First-principles data

trigonal Ba3Bi2InO9 (barium bismuth indium oxide) [P-3m1] by r2SCAN -> formation energy -2.09 eV/atom
tetragonal SrPdAlSi2 (strontium palladium aluminum silicide) [I-4m2] by r2SCAN -> formation energy -0.62 eV/atom